We ran transition-state theory on r2SCAN+rVV10 on the reaction O-H* + SiPh(OMe)3 → O-SiPh(OMe)2* + MeOH (SiPh(OMe)3 = trimethoxy(phenyl)silane) on amorphous SiO₂ with 4.1 OH per 100 Å² of surface (1.45 nm² slab cell, gas phase at 10 Pa) (remark: this method missed its lab check on sticking probabilities; one patch of a glass that a learned potential made; the slab has a lower form) and found that its Arrhenius parameter Ea for the rate constant from the adsorbed state at 250 °C is 1.29 eV, its log10 of the first-order pre-exponential factor for reaction of the adsorbed species in s⁻¹ at 250 °C is 10.8, its log10 of the surface reaction rate constant relative to the adsorbed state, k in s⁻¹, T = 250 °C is -1.6, its lg(k_rev/s⁻¹), T = 250 °C is -1.8 and its log10 of the probability of reaction per gas-surface collision at 250 °C is -8.6.

When an isolated neutral O–Os atom pair (most stable electronic state found, E = 0 for the dissociated atoms) is calculated with scalar-relativistic CCSD(T) (remark: not checked against measurements), the interaction energy ΔE_int at 0.2 Å is 9483.9 eV, the interaction energy ΔE_int at 0.3 Å is 3778.8 eV, the interaction energy ΔE_int at 0.35 Å is 2516.4 eV, the interaction energy ΔE_int at 0.4 Å is 1733.2 eV, the interaction energy ΔE_int at 0.45 Å is 1231.9 eV and the interaction energy ΔE_int at 0.5 Å is 895.1 eV.

We ran LDA on wurtzite AlN doped with 33.3% In on the cation sites ((0001)-oriented film at +3% biaxial strain, single Al₃₂In₁₆N₄₈ special quasirandom structure, monodomain) (remark: not checked against measurements) and found that its e33 is 1.93 C m⁻², its e31 is -0.46 C m⁻², its e15 is -0.25 C m⁻² and its piezoelectric stress constant e31,f of a clamped thin film is -1.21 C m⁻².

We ran PBEsol (partly with r2SCAN force constants) + T-matrix and Boltzmann transport on Si on In's site in zinc-blende InAs in F-43m (charge +1, no free-carrier scattering, 1e20 defects/cm³) (remark: the same calculation in r2SCAN missed its lab check on dopants that give free carriers; the defect's scattering is probably a little low; the host's gap nearly or wholly closes in this functional) and found that its κ_lat(200 K) is 22.2 W/(m·K), its κ_lat(400 K) is 11.0 W/(m·K) and its κ_lat(600 K) is 7.02 W/(m·K).

We ran PBEsol on Zn/Mo co-doped zinc-blende GaN (12.5% Zn and 4.17% Mo, as fractions of cation sites) (stress-free, Ga₄₀Zn₆Mo₂N₄₈ SQS supercell, one configuration) (remark: not checked against measurements) and found that its lattice parameter a is 4.523 Å.

We ran r2SCAN+rVV10 on one NO molecule in hydrogenated amorphous silicon (a-Si:H) containing 10% hydrogen (H₁₂Si₁₀₈ supercell) (energetically preferred site in one glass model, centered 2.51 Å from the nearest atom of the unperturbed network, closest approach N–H at 2.36 Å, guest at rest) (remark: a learned potential made the glass; the search can miss sites where the gas takes an electron or reacts; for the intact gas, which may also react with the glass) and found that its largest harmonic wavenumber of the guest species with the host immobilized is 1910 1/cm, its 2nd largest harmonic wavenumber of the guest species with the host immobilized is 150 1/cm, its guest harm. vib. freq. (3rd highest, glass fixed) is 110 1/cm, its 4th largest harmonic wavenumber of the guest species with the host immobilized is 100 1/cm, its 5th largest harmonic wavenumber of the guest species with the host immobilized is 70 1/cm and its 6th largest harmonic wavenumber of the guest species with the host immobilized is 60 1/cm.

We ran HSE06 on the complex formed by a Zr monovacancy and Cl incorporated on the O sublattice in m-zirconia (lowest formation energy configuration for each q) (remark: not checked against measurements) and found that its relaxation volume at charge -3, Fermi level at the top of the valence band is 8.3 Å³, its relaxation volume for q = -3, EF at the CBM is 10.0 Å³, its ∂E^f/∂ε_biax, (001) plane, tensile ε > 0, q = -3, EF = VBM is -247 meV/% and its slope of defect formation energy vs. tensile strain, uniaxial stress along [100], charge -3, Fermi level at the valence band edge is -135 meV/%.

When the aqueous cleavage of the Si-Si bond of Si(SiH3)(OH)2-SiH3 (a cluster model of silicon) by HF with HCl (3 further explicit waters, etchant at 1 mol/L, its parts already together, associative path) is calculated with ωB97M-V/SMD//B3LYP-D4 (remark: this method missed its lab check), the ΔE_elec of the reactant complex vs. separated reactants is -45.6 kJ/mol, the ΔEel(separated reactants → TS1, Si–F formation + H transfer) is -4.3 kJ/mol, the electronic energy of the adduct intermediate relative to the separated reactants is -19.6 kJ/mol, the electronic energy of the second transition state relative to the separated reactants (Si-Si breaks and 2 H transfers) is 11.5 kJ/mol and the relative electronic energy of the product complex (separated reactants set to zero) is -174.9 kJ/mol.